Calculated properties

HSE06 gives a V_Ba× center in Ba₂AuN₂ (space group P1̄) (30-atom simulation cell) an electronic DOS in a window of about ±0.4 eV centered on the Fermi energy of 0.393 states/eV per atom.

HSE12 predicts that an Oᵢ× center in MgLaScIn (space group F4̄3m) (32-atom simulation cell) has an electronic DOS in a window of about ±0.4 eV centered on the Fermi energy of 0.467 states/eV per atom.

LDA gives Zr3N2S (space group P63/mmc) an electronic DOS in a window of about ±0.4 eV centered on the Fermi energy of 0.304 states/eV per atom.

PBEsol predicts that BaCuO2 (space group P3121) has an electronic DOS in a window of about ±0.4 eV centered on the Fermi energy of 0.592 states/eV per atom.

optB88-vdW gives Nb6MoRu (space group I4/mmm) an electronic DOS in a window of about ±0.4 eV centered on the Fermi energy of 0.742 states/eV per atom.

HSE06 gives Bi substituting for Nb in Nb3Ir (space group Pm-3n) (1 in 24) an electronic DOS in a window of about ±0.4 eV centered on the Fermi energy of 0.500 states/eV per atom.

PBEsol predicts that a V_Y× center (next to 1 In and 5 Se) in Y₅InSe₄ (space group I4/m) (30-atom simulation cell) has an electronic DOS in a window of about ±0.4 eV centered on the Fermi energy of 0.340 states/eV per atom.

SOGGA predicts that Cu substituting for Fe (next to 8 Fe) in Fe5Co3 (space group R-3m) (1 in 20) has an electronic DOS in a window of about ±0.4 eV centered on the Fermi energy of 0.698 states/eV per atom, a DOS spin polarization near EF of -49.13 %, a total spin magnetic moment of the cell of 71.61 μ_B and a largest atomic spin magnetic moment of 2.741 μ_B.